formula, space group, case, method, remark, result
PuRh3, #221, "(111) surface plane, 11.4 Å thick layer", r²SCAN, -, work function Φ 3.9 eV
CuNbRu2Ta2, #99, -, PET-OMat-S (machine-learned potential), doubtful: it relaxed to a cell whose proportions differ from the given one's by over 8%, GH 55.33 GPa; Young's modulus (Voigt–Reuss–Hill average) 152.9 GPa; elastic modulus C11 268.5 GPa; elastic modulus C12 193.9 GPa; elastic modulus C13 196.0 GPa; elastic modulus C33 232.2 GPa
Cu7Zn2, #189, "(10-10) surface plane, 6.0 Å thick layer", PBEsol, -, surface energy γ 1.5 J m-2
Ge2NbSc2Ti, #115, "(001) surface plane, 14.6 Å thick layer", PBEsol, -, work function Φ 2.9 eV
HfIr2Mg, #225, "(110) surface plane, 11.2 Å thick layer", PET-OMat-S (machine-learned potential), -, surface energy γ 1.9 J m-2
CsLiMgS2, #12, "neutral magnesium vacancy (V(Mg)), periodic cell with 30 atoms", r²SCAN+D4, -, net spin magnetization integrated over the cell 2 μ_B; max. atomic spin moment ms 0.391 μ_B
Ag2AlGaTe4, #4, -, HSE06, -, cell volume per atom 30 Å3/atom
TiSnS3Se, Pm, -, PET-OMat-S+D3(BJ) (machine-learned potential), -, formation energy per atom -0.9 eV atom⁻¹
AmP, #225, -, PBEsol, -, formation energy per atom -1.3 eV atom⁻¹
AgCN4H4, P-1, "Cd substituting for Ag, 1 in 4", LDA, "doubtful: the moment doesn't fit the electron count, so bands are partly filled on this k-mesh", net spin magnetization integrated over the cell 0.778 μ_B; max. atomic spin moment ms 0.147 μ_B
InSb-IV, #63, "copper replacing indium (Cu(In)) (site 2 of 2), 1 out of 12", r²SCAN, "doubtful: the cells may differ in a second way, such as a distortion that only some of them made, so their differences needn't come from the stated change", average DOS within approximately ±0.4 eV of the Fermi level 0.377 states/eV per atom
O4SnZr, #119, "(100) surface plane, 4.0 Å thick layer", r²SCAN, -, surface energy γ 1.0 J m-2